Computed values

[HSE] Ge6SSe4Te (No. 156), neutral Se on the Ge site (SeGe) (site 6 of 6), 48-atom cell, from the pure elements (remark: doubtful: it includes the strain energy of another functional's geometry): E_f = 2.16 eV
[rVV10] Ga5In3TeSe7 (No. 156), neutral Ga monovacancy (VGa) (site 1 of 5), 48-atom cell, from the pure elements: E_f = 2.63 eV
[mBEEF] Sn4SeTe3 (P2/c), neutral Te-on-Se antisite, 32-atom cell, from the pure elements (remark: doubtful: it includes the strain energy of another functional's geometry): E_f = -0.04 eV
[r²SCAN] zirconium titanium nitride Zr2Ti3N5 (No. 71), neutral B interstitial (B_i), 50-atom cell, from the pure elements: E_f = 3.80 eV
[PET-OMat-S (machine-learned potential)] intermetallic NbCoNiAl (No. 216), neutral Nb monovacancy (VNb), 32-atom cell, from the pure elements: E_f = 0.97 eV
[SevenNet-0 (machine-learned potential)] hafnium zirconium nitride Hf3ZrN (No. 221), neutral Zr on the Hf site (ZrHf), 35-atom cell, from the pure elements: E_f = 0.07 eV
[HSE] Pb4S3Se (No. 42), neutral S on the Se site (SSe), 32-atom cell, from the pure elements (remark: doubtful: it includes the strain energy of another functional's geometry): E_f = -0.01 eV
[LDA] zirconium aluminum carbide Zr4AlC3 (No. 194), neutral C interstitial (C_i), 48-atom cell, from the pure elements (remark: doubtful: it includes the strain energy of another functional's geometry): E_f = 0.49 eV